Calculated properties

crystal; symmetry; method; remark; result
rhombohedral InF3 (0001) on hexagonal MoTe2 (0001); -; r2SCAN+rVV10 with HSE06 band edges; -; "valence offset (film less substrate) -4.33 eV; conduction offset (film less substrate) 0.903 eV"
ZrNb2AlC2; #166; DFT (r2SCAN); -; bulk modulus 191 GPa
orthorhombic Zr2Se (100) with a cubic ZrN (100) overlayer; -; r2SCAN+rVV10; -; "work of separation 1.30 J/m²; shortest distance across 2.28 Å; contact potential -1.75 eV"
cubic PbSe (110) on tetragonal ScVO4 (100); -; r2SCAN+rVV10 with HSE06 band edges; -; "valence offset (film less substrate) 3.64 eV; conduction offset (film less substrate) -0.192 eV"
Hg0.6875Zn0.1875Cd0.125Te/Hg0.375Cd0.625Se0.5625Te0.4375 heterostructure grown on CdTe(001); -; HSE06+SOC; -; "electron barrier from the first layer into the second -0.0438 eV; hole barrier from the first layer into the second 0.301 eV; calculated first layer's gap 0.159 eV; calculated second layer's gap 0.416 eV"
Hf6PtSb2; #189; DFT (r2SCAN); -; "density 13.16 g/cm³; cohesive energy 6.13 eV/atom; states at Fermi level 0.487 per eV per atom"
Fm-3m Ag(100) on Pm-3m SrTiO3(100); -; r2SCAN+rVV10; this method failed a lab check: work of separation; work of separation 1.06 J/m²
NaTa0.5Sb0.5O3/PbTiO3 on CaTiO3(001); -; a dielectric-dependent hybrid+SOC; this method failed a lab check: barrier for electrons; electron barrier from the first layer into the second -1.22 eV
ZrTiW8; P4/m; DFT (r2SCAN); -; net magnetic moment 0.00 μB/atom
Fm-3m NaCl(100) on I4/mcm AgAuF4(100); -; r2SCAN+rVV10 with HSE06 band edges; -; "valence offset (film less substrate) -0.235 eV; conduction offset (film less substrate) 4.15 eV"
Ba2TiSnO6; #225; hybrid DFT (HSE06); -; "calculated least direct gap 4.54 eV; calculated band gap with spin-orbit coupling 4.48 eV"
Fm-3m CoSi2(111) on I-4 Zr3Te(101); -; r2SCAN+rVV10; -; "work of separation 2.94 J/m²; shortest distance across 2.49 Å; contact potential 1.70 eV"
1L-ZnPS3/1L-ZrS2; -; r2SCAN+rVV10 with HSE06 band edges; this method failed a lab check: barrier for holes; hole barrier from the lower sheet into the upper -0.240 eV
rhombohedral Bi2GeTe4 (0001) with a rock-salt MgO (100) overlayer; -; r2SCAN+rVV10; -; "work of separation 0.318 J/m²; shortest distance across 3.37 Å; interface dipole -0.406 eV"
cubic RbI (100) on hexagonal BeO (10-10); -; r2SCAN+rVV10 with HSE06 band edges; -; "valence offset (film less substrate) 2.39 eV; conduction offset (film less substrate) -2.60 eV"
interface between α-FeSi2 and ZnS (110); -; r2SCAN with HSE06 band edges; "this method failed a lab check: a barrier's change between two contacts on one III–V crystal; this method failed a lab check: a barrier's change between two nitrides or other such compounds on Si or Ge"; "electron barrier 1.58 eV; hole barrier 1.78 eV"